First-principles data

DFT-PBEsol run on RhAl (CsCl prototype), Σ3 (111)[1-10] symmetric tilt grain boundary, Ni on Rh site, areal solute density 1/0.61 nm⁻² (remark: not checked against measurements) finished: solute segregation energy to the energetically preferred site from a substitutional site in bulk RhAl (negative if bound) = -0.18 eV
HSE06 (relaxed in HSE06) run on self-trapped-hole peroxide state (q = +2) in a-In-Ga-Zn-O with In:Ga:Zn = 3:1:2, within a few Å of an O atom contributing to the VBM, initially fourfold coordinated by Zn (1.93, 1.95, 2.12 Å) and In (2.22 Å) (remark: a learned potential made the glass; not checked against measurements, and a related check on crystals missed; one site in one model) finished: effective correlation energy U_eff = -0.01 eV
LDA on r²SCAN+rVV10 geometries run on wurtzite-phase GaN(0001) layer between two gold (111) contacts held at the same potential, idealized single-domain stack with sharp interfaces, film of 8 cation planes, its in-plane lattice imposed on cubic close-packed Au (remark: the same calculation in r2SCAN+rVV10 missed its lab check; includes any change in the interface's bonding) finished: ΔΦB for electrons (P away from electrode − P toward electrode) = 0.73 eV
LAK ΔSCF on r²SCAN geometries run on TaN–monoclinic HfO2–TaN junction with all three layers (001)-oriented, added O atom (bonded to 5 Ta at 2.11 to 2.54 Å; in the electrode's outer plane) at O on N's site (in the electrode's outer plane) in a stack (remark: atoms' shifts narrowly missed their lab check; one small model of the interface; the stack has a lower, rebuilt form; the oxide's binding energies are probably too high) finished: O 1s BE (vs. EF, calibrated to one measured line) = 531.67 eV
transition-state theory on r²SCAN+rVV10 run on amorphous TiO2 film surface with an areal OH density of 4.1/nm², reaction C2H3O2* + H2O → AcOH + OH* at a full inhibitor layer of acetic acid (bound by AcOH + OH* → C2H3O2* + H2O; 4.1 per nm²), 1.46 nm² slab cell, gas phase at 10 Pa (remark: this method missed its lab check on layers' densities and losses; one patch of a glass that a learned potential made) finished: log10 of the backward rate constant (s⁻¹) at 250 °C = 12.7, −kB d ln k_des/d(1/T) of the gaseous product at 250 °C = 1.27 eV, log10 of the attempt frequency for desorption of the volatile product in s⁻¹ at 250 °C = 17.5, decadic logarithm of the rate constant for release of the gaseous product from the surface in s⁻¹ at 250 °C = 5.3, decadic logarithm of the reaction probability per incident molecule at 250 °C = -3.8
DD-r²SCAN + one-dimensional multiphonon theory with HSE06 coupling run on InGaZnO4 (space group #10), Rh_Ga defect, cation-ordered cell, M = 0 μB at charge +2, M = 1 μB at charge +1 (remark: a lower electronic state was found; from an extrapolated curve; other routes probably dominate; depends on where the coupling is taken; such values missed their lab check badly, and real capture can be far faster) finished: electron-capture cross section of the +2 charge state at 300 K, direct multiphonon process = 1.6e-22 cm²
HSE06 (relaxed in HSE06) run on O at an interstitial site in amorphous In-Ga oxide (In:Ga = 3:1 at. ratio), site-averaged, Fermi level at the conduction band minimum (n-type limit), ½O2 reference (remark: a learned potential made the glass; not checked against measurements, and a related check on crystals missed) finished: formation energy of the defect in the 0 charge state = 0.93 eV, formation energy of the defect in the -1 charge state = 0.79 eV, formation energy of the defect in the -2 charge state = -0.35 eV
B2GP-PLYP-D3(BJ)//ωB97X-D3(BJ) run on gaseous Al(nBu)Cl2, name: butyldichloroaluminium (remark: not checked against measurements) finished: adiabatic electron affinity (AEA) = 0.77 eV, vertical detachment energy (VDE) of the anion = 1.89 eV